Simulation summary

- Ge in Fd-3m, no. 227, pure shear stress on the (110) plane in the [001] direction: r2SCAN (remark: this method missed its lab check) ideal shear strength τ_max (first peak of true stress vs. strain) 12.7 GPa, normalized ideal shear strength τ_max/G 0.190
- amorphous SiCN:H dielectric whose H atomic fraction is 39% (represented by Si36N22C28H54), reaction Si-C + HCl → Si-Cl + H-C of one molecule with one Si-C bond, prior to cleavage of a single 1.92 Å Si–C bond chosen for a low-lying transition state, molecule next to it, target Si bearing 2 N and 2 C, departing C bearing 1 H and 3 Si at 93°, 102° and 146° to that bond: r²SCAN+rVV10 (remark: the glass is a bond-switching model) Bader charge on Si at the site of attack 2.87 e, QTAIM charge of the leaving C atom -2.12 e, QTAIM charge of the molecule's Cl atom -0.31 e, q_Bader(transferred H) 0.30 e
- (001) germanium with a nitrided GeO2 dielectric, model's 3 Ge atoms bonded to three Ge and one O in the Ge in a stack: PBEsol on HSE06 geometries (remark: atoms' shifts narrowly missed their lab check; one small model of the interface) mean initial-state Ge 2p BE shift vs. the mean line inside the Ge 0.12 eV, lowest initial-state contribution to the Ge 2p chemical shift from the mean peak position inside the germanium -0.02 eV, maximum initial-state Ge 2p CLS with respect to the Ge-interior average 0.24 eV
- gas-phase dissociative ionization e⁻ + HfCl2(NMe2) → HfCl2⁺ + NMe2 + 2 e⁻: CCSD(T)//ωB97X-D3(BJ) (remark: not checked against measurements) 0 K thermochemical threshold energy 11.72 eV
- InGaZnO4 in P2/m, Hf on In's site next to a vacancy of In, Ga and Zn ordered in rows, charge -2, on the In site with 6 O at 2.15 to 2.21 Å and the In site with 6 O at 2.17 to 2.23 Å, atom: Hf with 6 O at 1.97 to 2.25 Å, part of the defect: r2SCAN net Bader charge on Hf in the ground state 2.63 e
- m-HfO2, Mg-for-Hf substitution next to a C-for-O substitution, charge +2, on the O site with 3 Hf at 2.04 to 2.14 Å, atom: O with 1 C at 1.31 Å, 1 Mg at 2.23 Å and 2 Hf at 2.42 to 2.63 Å, 1.3 Å from the defect: HSE06 ΔSCF on r²SCAN geometries (remark: such values missed their lab check) O 1s XPS chemical shift vs. the equivalent site in the defect-free crystal 2.90 eV, O 1s core-level binding energy shift relative to the average over O sites in the perfect crystal 2.64 eV
- the reaction Rh(acac)(CO)2* → Rh(CO)2* + acac* on Rh(111), acac: acetylacetonate: rev-vdW-DF2 (remark: the barrier may be too low, as DFT didn't follow the whole path; DFT didn't follow the whole path) Rh-O separation at the saddle point for the dissociating bond 2.63 Å, imaginary frequency of the transition state (magnitude, rigid slab) 121 cm-1, net adsorbate charge at the transition state from Bader analysis -0.81 e, ZPE(TS) − ZPE(reactant state) -0.05 eV
- amorphous indium gallium zinc oxide (In:Ga:Zn = 2:1:1 in atomic ratio) with interstitial hydrogen, 171-atom supercell, sample 2: HSE06 + transition-state theory with r²SCAN prefactors (remark: a learned potential made the glass; the activation energy is too high, to judge by measurements) log10 of the defect diffusion coefficient in cm²/s for charge state +1 at 100 °C -17.5, log10 of the defect diffusion coefficient in cm²/s for charge state +1 at 200 °C -14.2, log10 of the defect diffusion coefficient in cm²/s for charge state +1 at 300 °C -12.0, log10 of the defect diffusion coefficient in cm²/s for charge state +1 at 400 °C -10.5